compound & space group & system & method & remark & net spin on the atom (in its Voronoi cell) [electrons] \\
\hline
monoclinic HfO2 & P21/c & interstitial Ru, charge +2, spin 1, about Ci symmetry, nucleus: O with 4 Hf at 2.18 to 2.29 Å, 2.64 Å from the atom with the most spin, mean of 2 alike & r²SCAN on HSE06 geometries & the ground state is unsure & 0.072 \\